Simulation summary

formula; system; functional; remark; result
(111) face of silicon in which each topmost atom carries one CH₃; "surface Si atom (bonded to 3 Si, and to F of the adsorbate; 2.0 Å below the adsorbate-free surface's top heavy atom) beside reacted F2 (split into CH3F (with CH3 from the slab, with no bond to the surface) and F (on Si)), at a coverage of 0.87/nm²"; r²SCAN on r²SCAN+rVV10 geometries; other products may be lower; "Bader charge on Si in the ground state 0.58 e; atoms-in-molecules (AIM) charge on Si with the core vacancy present and its charge counted -0.36 e"
w-aluminium nitride; calcium-silicon pair (Ca(Al)–Si(Al)), charge 0, atom: Si with 4 N at 1.71 to 1.79 Å, part of the defect; r2SCAN; -; ground-state Bader charge of Si 3.02 e